Calculations on a nearest-neighbor F(i)–F(i) pair in c-In2O3 (charge -1, spin 1/2, about C1 symmetry, nucleus: In with 6 O at 2.12 to 2.26 Å, 2.26 Å from the atom with the most spin) with PBEsol on HSE06 geometries yield an indium-115 quadrupole coupling constant eQV_zz/h of 118 MHz and a spin density integrated over the atom's Voronoi cell of -0.003 electrons.
With PBEsol on HSE06 geometries, we obtain for a nearest-neighbor Hf(In)–O(i) pair in GaInO4Zn (P2/m) (Ga and Zn ordered in rows, charge +2, spin 1/2, on the In site with 6 O at a mean 2.19 Å, about Cs symmetry, nucleus: In with 6 O at 2.16 to 2.24 Å, 4.76 Å from the atom with the most spin) an indium-115 quadrupole coupling constant eQV_zz/h of 181 MHz and a spin density integrated over the atom's Voronoi cell of 0.000 electrons.